Simulation summary

We ran transition-state theory on r2SCAN+rVV10 on the reaction Si-O + H2O → Si-OH + H-O of one molecule with one Si-O bond in glassy MgSiO3 (for one 1.55 Å Si–O bond chosen for a low-energy transition state, attacked Si bonded to 4 O, leaving O bonded to 1 Si and 1 Mg with a bond angle of 151°) (remark: not checked against measurements; a learned potential made the glass; other bonds change too; may be several orders of magnitude too high; the search is unsure in glasses with a metal; rough, as the saddle's unstable mode wasn't resolved; the attacked bond doesn't fully break; no tunnelling or back reaction) and found that its log10 of the rate per bond in s⁻¹ (in equilibrium with the gas at 1 bar, 25 °C) is 5.1.
When an O atom (bonded to 3 In; 2.94 Å from the defect) at an O vacancy holding one H (charge +1; as H on metal; the missing O was bonded to 3 In and 1 Zn; nearest metals Zn at 1.8 Å, In at 2.1 Å, In at 2.4 Å, In at 2.5 Å and Ga at 3.6 Å) in amorphous InGaZnO4 is calculated with LAK on r2SCAN geometries (remark: such values missed their lab check; a learned potential made the glass), the quadrupole coupling C_Q of ¹⁷O is 4.61 MHz.
We ran harmonic transition-state theory on rev-vdW-DF2 on *AlH3F → *AlH2F + *H on Al3Ta(110) (Al-terminated) (remark: this method missed its lab check on barriers; only an estimate, as no saddle converged) and found that its log10 of the forward rate constant in s⁻¹ (200 °C) is 12.8, its log10 of the forward rate constant in s⁻¹ (300 °C) is 13.0, its log10 of the forward rate constant in s⁻¹ (400 °C) is 13.1 and its log10 of the backward rate constant in s⁻¹ (300 °C, per site at unit coverages) is 13.1.
We ran r2SCAN + Landauer transport on Co at the Σ5 (001) twist grain boundary in fcc Rh (substituting for Rh, 2.77 solute atoms per nm²) (remark: this method missed its lab check on pure metals' clean boundaries; what a magnetic solute adds depends strongly on the functional; may not be converged) and found that its specific resistance of one spin channel alone (spin up) is 1.03 fΩ m² and its specific resistance of one spin channel alone (spin down) is 0.891 fΩ m².